decomposition of surface-bound CH₃CH₂OH to surface-bound CH₃CH₂O and H on Ir(111) with 11.6 coadsorbed F atoms per nm², 1.03 nm² cell by rev-vdW-DF2 → breaking O-H bond distance at the TS 1.44 angstrom, rigid-slab imaginary frequency at the first-order saddle point, given as a positive number 1106 1/cm, net Bader charge on the adsorbate in the activated complex 0.17 e, zero-point vibrational energy correction to the forward reaction barrier -0.22 eV
zinc-blende AlAs (F-43m), vacancy of As next to interstitial H, in its lowest form at each charge by DD-r2SCAN (remark: not checked against measurements) → transition level ε(2+/0) measured from the VBM 0.97 eV, pressure coefficient of the (+2/0) transition level relative to the valence band maximum -76 meV/GPa, linear pressure coefficient of E_CBM − ε(+2/0) 58 meV/GPa
α-cristobalite SiO2(101) with 4.9 single silanols per nm², reacted Ta(NMe2)5 (turned into C10H31N5Ta (with H from the slab, on O)), coverage 0.61 per nm² by r2SCAN on r2SCAN+rVV10 geometries (remark: other products may be lower) → change in vacuum level on adsorption (after minus before) -0.81 eV
H atom transfer from adsorbed CH₃CH₂CH₂ to the Si-terminated CoSi₂(111) surface, leaving CH₃CHCH₂* by rev-vdW-DF2 → breaking C-H bond distance at the TS 1.70 angstrom, rigid-slab imaginary frequency at the first-order saddle point, given as a positive number 353 1/cm, net Bader charge on the adsorbate in the activated complex -0.36 e, zero-point vibrational energy correction to the forward reaction barrier -0.19 eV
gaseous GeMe3(SiMe3), name: trimethyl(trimethylsilyl)germane by r2SCAN-D4//ωB97X-D3(BJ) (remark: not checked against measurements) → VIE 8.28 eV, ionization energy (adiabatic) 7.50 eV
adsorbed SiH₄ on clean InAs(110), coverage 0.64 per nm², intact by r2SCAN+rVV10 → shortest H-In bond length between adsorbate and surface 2.41 angstrom, largest Si-H bond length change upon adsorption 0.020 angstrom
gas-phase dissociative ionization e⁻ + In(allyl)Me → InMe⁺ + allyl + 2 e⁻ by r2SCAN-D4//ωB97X-D3(BJ) (remark: not checked against measurements) → thermochemical onset at 0 K 7.77 eV
MgAl2 (I41/amd), (100) top surface, current in that plane and perpendicular to [010], single crystal with fully diffuse surfaces by r2SCAN + a Boltzmann size-effect model (remark: not checked against measurements; its bulk resistivity comes from a calculation that missed its lab check) → square-wire resistivity at 295 K and 5 nm linewidth 25.1 μΩ-cm, square-wire resistivity at 295 K and 10 nm linewidth 15.6 μΩ-cm, square-wire resistivity at 295 K and 20 nm linewidth 10.8 μΩ-cm
ligand redistribution BBr₃(g) + Si₂H₆(g) → BHBr₂(g) + SiH₃SiH₂Br(g) by transition-state theory with Eckart tunneling on CCSD(T)//ωB97X-D3(BJ) (remark: not checked against measurements; its basis overbinds saddles with such heavy atoms, so the barrier is probably too low) → log10(k_∞/cm³ molecule⁻¹ s⁻¹) at 100 °C -26.2, log10(k_∞/cm³ molecule⁻¹ s⁻¹) at 200 °C -23.7, log10(k_∞/cm³ molecule⁻¹ s⁻¹) at 300 °C -22.1, log10(k_∞/cm³ molecule⁻¹ s⁻¹) at 400 °C -20.9
reaction RuF4* → RuF3* + F* on Al-terminated RuAl(100) precovered with 11.2 F per nm², 1.07 nm² cell by harmonic transition-state theory on optB88-vdW//rev-vdW-DF2 (remark: the same calculation in rev-vdW-DF2 missed its lab check on clean surfaces' barriers; the surface itself rearranges; the layer rearranges into a higher form than its reference, and a lower one may exist) → log10 of the forward rate coefficient in s⁻¹ at 200 °C 5.1, log10 of the forward rate coefficient in s⁻¹ at 300 °C 6.5, log10 of the forward rate coefficient in s⁻¹ at 400 °C 7.6, log₁₀(k_−1/s⁻¹), reverse step, per site with θ = 1 for each reacting adsorbate, T = 300 °C 9.2
wz-Al₀.₆₇Sc₀.₃₃N with a cation-site B concentration of 4.17%, stress-free, one quasi-random Al30Sc16B2N48 cell by r2SCAN+rVV10 → average Born effective charge of N perpendicular to the c axis -2.76 e, Z*_33(N), mean, with axis 3 along c -2.96 e
CH₂C(O)CHCC(ads) → CCCHCO(ads) + CH₂(ads) on Ru(10-11) by harmonic transition-state theory on optB88-vdW//rev-vdW-DF2 (remark: the same calculation in rev-vdW-DF2 missed its lab check on barriers) → log10 of the forward rate coefficient in s⁻¹ at 200 °C 2.9, log10 of the forward rate coefficient in s⁻¹ at 300 °C 4.7, log10 of the forward rate coefficient in s⁻¹ at 400 °C 6.0, log₁₀(k_−1/s⁻¹), reverse step, per site with θ = 1 for each reacting adsorbate, T = 300 °C 4.9
InP (F-43m), slip by 1/2[1-10] on (111), in the shuffle set, with 10×10²⁰ free holes per cm³ by DFT-r2SCAN (remark: not checked against measurements) → unstable stacking-fault energy, relaxed only along the normal 974 mJ/m², normalized displacement at the GSFE curve maximum, with atoms relaxed only normal to the fault plane 0.5, ideal shear strength (atoms relaxed only normal to the slip plane) 7.88 GPa
interstitial C at the Σ11 (113)[1-10] symmetric tilt grain boundary in L12 Al3Sc, 0.9 solute atoms per nm² by LAK + Landauer transport (remark: the same calculation in r2SCAN missed its lab check on pure metals' clean boundaries; may not be converged) → segregation-induced change in GB specific resistance 0.1 fΩ m², ASR (area-specific resistance) 1.88 fΩ m², ⟨R⟩, average electron reflection probability 51.8 %, G/A (Landauer) 0.2754 ×10¹⁵ S/m²
ligand redistribution HfF₄(g) + SiH₂Cl₂(g) → HfHF₃(g) + SiHCl₂F(g) by r2SCAN-D4//ωB97X-D3(BJ) (remark: not checked against measurements) → enthalpy change of the reaction at 298 K 74.2 kJ/mol
bare rutile TiO2(110), ordered monolayer of the thiol C4H10S (R-SH → RS* + H*, R = butyl, H* on a surface anion), 2.61 molecules per nm², 1 per cell by BEEF-vdW on rev-vdW-DF2 geometries (remark: not checked against measurements; sensitive to the slab's thickness) → monolayer formation energy per molecule from the uncoated substrate and the vapor (negative values favorable) -0.65 eV
Ti_5 cluster on the bare buckled-dimer Si(100) surface in its p(2×2) cell, lowest form found, unreacted with the surface by rev-vdW-DF2 (remark: the same calculation in r2SCAN+rVV10 missed its lab check; an atom lies within the surface; a larger cell may hold a lower, longer shape; rests on an intact structure that is metastable against reacting with the surface; the flat form isn't level) → E_b = [n E_adatom/slab − E_cluster/slab − (n − 1) E_slab]/n -0.09 eV, excess energy per atom relative to the bulk metal 0.06 eV, average energy per atom needed to remove all atoms of the cluster from the surface to vacuum as free atoms 5.32 eV, fragmentation energy, N → 3 + 2 atoms, both fragments adsorbed 1.15 eV
interstitial H near the interface of pseudomorphic Al0.5Ga0.5N on GaN(0001), 2.4 Å into the Al0.5Ga0.5N from interface 1, the Ga face, (0001), of GaN against Al0.5Ga0.5N, bonded to 1 N at charge +1, bonded to 2 Al + 1 Ga at charge -1 by HISS (remark: one site in one model; a metastable level in HSE06; the same calculation in HSE06 missed its lab check) → ε(0/-1) − E_VBM, GaN 2.27 eV
4H-SiC (P63mc), Re on Si's site, on the quasi-cubic site of Si, net spin 1 μB at charge +2 and 2 μB at charge +1 by HISS + one-dimensional multiphonon theory with HSE06 coupling (remark: such values missed their lab check badly, and real capture can be far faster) → direct non-radiative multiphonon capture cross-section for holes at 300 K, defect initially in charge state +1 7.4e-19 cm²
amorphous multicomponent oxide with In, Ga and Zn cations in a mole ratio of 4:1:1, Ga atom (bonded to 4 O; 3.62 Å from the defect) at interstitial H (charge +1; as a hydroxyl; nearest metals In at 2.3 Å, In at 2.6 Å, Zn at 2.6 Å, In at 2.6 Å and In at 2.8 Å) by DFT-r2SCAN (remark: such values missed their lab check; a learned potential made the glass) → ⁷¹Ga NMR quadrupolar coupling parameter C_Q 12.3 MHz, η (EFG) 0.38
the reaction Ni(CO)3* → Ni(CO)2* + CO* on NiSi(111) by non-spin-polarized r2SCAN+rVV10//rev-vdW-DF2 (remark: the same calculation in rev-vdW-DF2 missed its lab check; these minima needn't be the lowest) → forward E_b with the local minimum just ahead of the TS on the path as initial state -0.002 eV, E_a,rev from the local minimum directly following the TS 0.234 eV
amorphous In-Ga oxide (In:Ga = 1:2), Ga atom (bonded to 4 O at 1.81 to 1.89 Å), defect-free, quenched sample 1 by DFT-r2SCAN (remark: such values missed their lab check; a learned potential made the glass) → ⁷¹Ga NMR quadrupolar coupling parameter C_Q -15.6 MHz, η (EFG) 0.29
amorphous multicomponent oxide with In, Ga and Zn cations in a mole ratio of 1:3:6, O atom (bonded to 1 Ga and 4 Zn; 3.95 Å from the defect) at an O vacancy holding one H (charge +1; as H on metal; the missing O was bonded to 1 Ga and 3 Zn; nearest metals Zn at 1.8 Å, Zn at 1.9 Å, Zn at 2.3 Å, Ga at 2.8 Å and Zn at 3.3 Å) by DFT-r2SCAN (remark: not checked against measurements; a learned potential made the glass; without the cell's charged background, about 0.2 eV higher per unit of positive charge; with the core hole its sign may differ) → ΔE_B(O 1s, initial state) with respect to the pristine-film O average -0.30 eV, O 1s binding energy shift without final-state effects, relative to the same atom in the absence of the defect 0.08 eV
wurtzite CoO(0001) with 5.7 bridging OH per nm² (a model of cobalt's native oxide), reaction OH* + H2 → H* + H2O, 1.40 nm² cell, gas at 10 Pa by transition-state theory on optB88-vdW//r2SCAN+rVV10 (remark: r2SCAN+rVV10 missed its lab check on barriers; this method nearly closes the oxide's gap; with estimated vibrations) → base-10 logarithm of the per-site net rate in s⁻¹ at 150 °C, assuming no competing reactions -6.8, base-10 logarithm of the per-site net rate in s⁻¹ at 250 °C, assuming no competing reactions -4.3, base-10 logarithm of the per-site net rate in s⁻¹ at 350 °C, assuming no competing reactions -2.7, base-10 logarithm of the per-site net rate in s⁻¹ at 450 °C, assuming no competing reactions -1.5
fluorinated monoclinic ZrO2(-111), with 18.0 F per nm², etch step *ZrF5 + *O + HF(g) + HF(g) → *ZrF5-F + *O-H + HF(g) (HF splitting its H-F bond over ZrF5 and O, with a second HF as the proton's relay), 1.33 nm² cell by r2SCAN+rVV10 (remark: other bonds change too; the saddle covers only a later part of the step; the surface is metastable, as it has a lower form) → calculated band gap of the thin slab at the transition state, including surface states 4.54 eV
antipolar Pbca phase of Hf₀.₅Zr₀.₅O₂ with 6.25% cation-site Sc and 3.12% anion-site F substitution, stress-free, one quasi-random Hf15Zr15Sc2O62F2 cell by r2SCAN+rVV10 → ECN of Sc 7.0, average length of bonds to Sc 2.152 angstrom, ECN of Hf 6.8, average length of bonds to Hf 2.132 angstrom, ECN of Zr 6.8, average length of bonds to Zr 2.147 angstrom
single F atom inserted into amorphous WSi₂, mean over cells by r2SCAN on a learned potential's geometries (remark: an unconverged hop may be higher; a learned potential made the glass) → mean hop length along the easiest endless path 1.2 Å
reaction Ti(N(CH3)2)2(NH2)Cl* → Ti(N(CH3)2)2(NH)Cl* + H* on N/Ti-terminated TiN(100) by optB88-vdW//rev-vdW-DF2 (remark: this method puts whole depositions too far uphill) → energy of reaction with all species adsorbed separately 0.37 eV
InGaZnO₄ in the amorphous state, O atom (bonded to 1 In, 1 Ga and 1 Zn at 1.85 to 2.10 Å), defect-free, quenched sample 2 by HSE06 on r2SCAN geometries (remark: such values missed their lab check; a learned potential made the glass) → ¹⁷O QCC (C_Q) 5.07 MHz
ZrO₂, tetragonal, S.G. P42/nmc, 25% of cation sites occupied by Ce, stress-free, one quasi-random Zr24Ce8O64 cell by DFT-HSE06 (remark: not checked against measurements) → average high-frequency dielectric constant ε_∞ 4.97
monoclinic HfO₂ (P2₁/c), Hf-site Sc by r2SCAN with HSE06 band edges (remark: this method missed its lab check) → maximum stable charge state 1 e, lower end of the stable charge-state range -1 e
O vacancy with added 2 H near the interface of Al2O3 on Si(001), 0.2 Å into the amorphous Al2O3 from interface 1, the upper (001) face of Si against Al2O3 by HISS (remark: one site in one model; not checked against measurements) → energy of the passivation reaction with respect to free H₂ molecules, for a Fermi level at the center of the Si bandgap (negative values exothermic) -0.46 eV